## Si(100)-(2×1), with one OH and one H on each dimer, and every OH on the same side of the row versus methylated amorphous SiO2 (a model of SiOCH), with 2.8 Si-CH3 and 1.4 OH per nm², initial uptake of bis(ethylcyclopentadienyl)ruthenium after the inhibitor (dimethylamino)trimethylsilane (100 Pa; a layer with a one-molecule gap in each cell wherever it stays, which leaves SiOCH with none), precursor at 10 Pa
transition-state theory on r2SCAN+rVV10 (no better than guessing on published processes) results
remark: this method missed its lab check on sticking probabilities; first steps on ideal surfaces, not a film's selectivity; one patch of a glass that a learned potential made; the limits are for a further step that takes 1 s or no time; the slab may have a lower form; this approach missed its lab check on selectivity; uptake on SiOCH may be too high
lower limit of log10 of the uptake rate on hydroxylated Si over that on SiOCH (150 °C): -20.3
upper limit of log10 of the uptake rate on hydroxylated Si over that on SiOCH (150 °C): -16.4